We ran DFT-HSE06 on Sn replacing Ti in tetragonal barium metatitanate (P4mm, tetragonal) (μi = μi(pure element) for every species) (remark: the perfect host is probably unstable at 0 K; a hybrid suits this metal reservoir poorly; not checked against measurements) and found that its defect formation energy at mid-gap is 4.93 eV, its favoured charge state with the Fermi energy at the middle of the band gap is 0.00 e and its formation energy at the VBM for charge state 0 is 4.93 eV.

We ran ωB97X-D3(BJ) on the product complex of the gas-phase ligand exchange Pt(MeCp)(CH3)3 + AlH(CH3)2 → PtH(MeCp)(CH3)2 + Al(CH3)3 (singlet) and found that its entropy change from the isolated reactants at 298 K and 1 bar is -192.1 J/(mol K), its Pt···Al separation in the additional bonding contact between the reactants is 2.92 Å, its Mayer bond order for the additional inter-reactant Pt-Al bond is 0.19 and its Hirshfeld fragment charge (first reactant) is 0.09 e.

We ran ωB97X-D3(BJ) on gaseous SiOBr2⁻ (doublet, anion of: dibromooxosilicon) and found that its harmonic vibrational frequency of mode 1 of 6 (ascending order) is 99 cm^-1, its harmonic vibrational frequency of mode 2 of 6 (ascending order) is 186 cm^-1, its harmonic vibrational frequency of mode 3 of 6 (ascending order) is 231 cm^-1, its harmonic vibrational frequency of mode 4 of 6 (ascending order) is 354 cm^-1, its harmonic vibrational frequency of mode 5 of 6 (ascending order) is 375 cm^-1 and its harmonic vibrational frequency of mode 6 of 6 (ascending order) is 1149 cm^-1.

We ran rev-vdW-DF2//r2SCAN+rVV10 on the reaction HfCl4 → HfCl3* + Cl* at a full inhibitor layer of (dimethylamino)dimethyl(octyl)silane (bound by SiMe2(nOct)(NMe2) → SiC11H26N* + CH3*; 1.3 per nm²) on bare W(110) (1.48 nm² cell) (remark: not checked against measurements; from a constrained structure, not a true saddle; the top may be a constrained point on the way into the layer) and found that its ETS − E(separated reactants) is 0.09 eV and its transition-state energy difference between the inhibited and uninhibited surfaces (inhibited − uninhibited, each at its best site) is 2.71 eV.

We ran r2SCAN-D4//rev-vdW-DF2 on solid In(C5H7O3)3 (C5H7O3 has SMILES COC(=O)C=C(C)[O-]) (molecular solid, P-1, 2 f.u. per primitive cell, assumed isostructural with the aluminum analogue) (remark: the same calculation in rev-vdW-DF2 missed its lab check on differences between like compounds) and found that its electronic energy change on sublimation (no vibrational terms) is 132.2 kJ/mol, its heat of sublimation at 298 K (approximated as static energy − 2RT) is 127.2 kJ/mol and its D4 dispersion correction to the static sublimation energy is 80.1 kJ/mol.

When an O atom (bonded to 1 In, 2 Ga and 1 Zn at 1.84 to 2.29 Å) in amorphous InGaZnO4 cooled from the melt at 270 K/ps (quenched structure 1, no defects) is calculated with r2SCAN with semicore states (remark: such values missed their lab check; a learned potential made the glass), the ¹⁷O NMR quadrupolar coupling parameter C_Q is -1.95 MHz.

We ran rev-vdW-DF2 on CCHCHCHCCHCH2CO adsorbed on Rh(211) (remark: this method missed its lab check) and found that its formation energy referenced to gas-phase CH4, H2O and H2 is 6.88 eV.

We ran rev-vdW-DF2 on the reaction SiCl2OCH(CH3)2* → CH3CH(CH3)O* + SiCl2* on Si-terminated C54-TiSi2(111) (remark: this method missed its lab check) and found that its ETS − EIS, with the adsorbed reactant as initial state is 0.68 eV.

We ran ωB97M-V//ωB97X-D3(BJ) on the Te(SH)⁺ + Cl + 2e⁻ channel in electron ionization of gaseous TeCl(SH) (remark: not checked against measurements; a ground state's spin is unsure) and found that its thermodynamic threshold (T = 0 K) is 11.12 eV.

When the gas-phase dissociative ionization e⁻ + NiH(acac) → Ni(acac) + H⁺ + 2 e⁻ (acac: acetylacetonato) is calculated with ωB97M-V//ωB97X-D3(BJ) (remark: not checked against measurements), the thermodynamic threshold (T = 0 K) is 15.82 eV.

When wurtzite ZnO doped with 33.3% Mg on the cation sites (unstressed single-domain crystal, disorder represented by a single Zn32Mg16O48 quasirandom cell) is calculated with DFT-r2SCAN (remark: the same calculation in r2SCAN+rVV10 missed its lab check), the d33 is 13.9 pm/V, the d31 is -6.4 pm/V, the d15 is -10.6 pm/V and the thin-film piezoelectric coefficient d33,f along c, substrate-clamped is 7.04 pm/V.

When an O atom (bonded to 2 In and 2 Zn; 3.93 Å from the defect) at interstitial H (charge -1; as H on metal; nearest metals In at 1.8 Å, Zn at 1.9 Å, In at 2.5 Å, In at 2.8 Å and Zn at 2.8 Å) in amorphous In-Zn-O with In:Zn = 1:1 is calculated with HSE06 on r2SCAN geometries (remark: such values missed their lab check; a learned potential made the glass; usually not the lowest form at this charge), the ¹⁷O NMR quadrupolar coupling parameter C_Q is -1.61 MHz.

When an adlayer of atomic Pt on Si-terminated PtSi(011) (axes b < a < c) (1.58 nm² cell) is calculated with rev-vdW-DF2 (remark: the surface itself rearranges; at best metastable in rev-vdW-DF2; may be far too high, as forms that rebuild the surface were set aside), the work function at an adsorbate density of 12.7 nm⁻² is 5.60 eV and the average Bader charge per adsorbate at a coverage of 12.7 nm⁻² is -0.56 e.

When an H atom (neighbours In at 1.83 Å (which has 5 O), In at 2.14 Å (5 O); nearest O at 2.48 and 2.49 Å) at interstitial H (charge -1; as H on metal; nearest metals In at 1.8 Å, In at 2.1 Å, Zn at 2.5 Å, Ga at 2.5 Å and Zn at 3.2 Å) in a-InGaZnO (In:Ga:Zn = 4:2:3) is calculated with LAK on r2SCAN geometries (remark: such values missed their lab check, which had only other elements; a learned potential made the glass; usually not the lowest form at this charge), the ²H quadrupole coupling C_Q (eQV_zz/h) is 0.062 MHz and the η (EFG) is 0.02.

We ran ωB97M-V//ωB97X-D3(BJ) on the gas-phase ion-pair formation e⁻ + iPrOH → iPr⁺ + OH⁻ + e⁻ (parent molecule: isopropanol) (remark: not checked against measurements) and found that its thermodynamic threshold (T = 0 K) is 9.54 eV.

When the etch step (*Ge)GeF3 + HF(g) + NH3(g) → *GeH + GeF4(g) + NH3(g) (HF breaking the last Ge-Ge back bond, with NH3 as the proton's relay; once the site has reacted with 2 HF) on Ge(110) with every top Ge atom bearing a single H (1.36 nm² slab cell) is calculated with rev-vdW-DF2//r2SCAN+rVV10 (remark: not checked against measurements), the pre-reaction coadsorption energy of both molecules, negative when bound is -1.04 eV, the net reaction energy including product desorption, relative to the separated reactants is -0.30 eV, the energy of the adsorbed product state with respect to the separated reactants is -0.68 eV and the energy to desorb both gaseous products is 0.37 eV.